Simulation summary

BaMn2O3 in Immm, No. 71 was studied in r2SCAN with the gap of HSE06, with independent particles, where its film k at 365 nm equals 0.04 and its real part of the film's complex refractive index at 365 nm equals 2.34.
The (010) surface plane of F5MgSb in C2/c, No. 15 was studied in r2SCAN, where its valence band maximum below the vacuum level equals 7.7 eV.
Within HSE06, wurtzite beryllia is found to have a computed bandgap energy of 9.6 eV. Experiment gives it a band gap of 10.2 eV (bromellite).
Zn2Ti3O8 in P4332 was studied in r2SCAN+U, where its mean atomic volume equals 11 Å^3/atom.
neodymium aluminum oxide in R-3c, No. 167 was studied in HSE06, where its lattice contribution to the thermal conductivity at 300 K, maximum over all directions (Boltzmann transport, HSE06) equals 8.61 W/(m·K).
Within r2SCAN+U, Ca3FeSi2O8 in Pmc21 is found to have a magnetization M of 0.0 μB/atom.
CCeMo2Si2 in P4/mmm, No. 123 was studied in r2SCAN, where its magnetization M equals 0.0 μB/atom.
Cu13Al3 in P4/mmm was studied in r2SCAN, where its magnetization M equals 0.0 μB/atom.
Within r2SCAN+rVV10, Bi4CdGa4S in R3m, No. 160 (remark: with spin-orbit coupling) is found to have a formation energy with respect to competing phases of 44 meV per atom.
CNTi2 in R-3m, No. 166 was studied in r2SCAN, for the best-conducting or the mean polarisation (remark: above a zero of ε1 at 1.72 eV that is too damped to count), where its lowest plasmon energy for the most conductive or the average polarisation equals 12.21 eV.
C2HfNb2 in R-3m, No. 166 (spin-orbit: if heavy) was studied in Ziman's formula (on r2SCAN's electron-phonon coupling, with PBEsol's spin-orbit correction), where its temperature coefficient of the phonon-limited resistivity at 300 K (r2SCAN, with any spin-orbit correction) equals 0.455 % per K.
Within Boltzmann equation in the hybrid HSE06, Li5NbO5 in C2/m is found to have a coherence fraction κC/κL at 300 K (HSE06, BTE) of 23.44 %, a max/min LTC anisotropy at 300 K (DFT-HSE06 + BTE) of 2.35, a lattice thermal conductivity along the least conductive direction at 300 K (BTE, HSE06) of 2.30 W/(m·K), a mean relative phonon linewidth at 300 K (BTE, HSE06) of 6.80 % and an average lattice thermal conductivity at 300 K (HSE06) of 3.41 W/(m·K).
Within r2SCAN+rVV10, the (001) surface of NbAu3 in P4/mmm is found to have a work function of 5.0 eV.
The (10-1) surface plane of C2Hf3O in C2/m, No. 12 was studied in r2SCAN+rVV10, where its γ_surf equals 2.1 J m⁻².
wurtzite-stannite copper cadmium germanium sulfide in Pmn2_1, No. 31 was studied in r2SCAN, where its ion-clamped dielectric constant (r²SCAN) equals 7.79.
Within MPB, on r2SCAN with the gap of HSE06, Ge2KO6Sc in C2/c, No. 15 is found to have a min. wavelength for anomalous dispersion (negative β2) in a waveguide of 634 nm.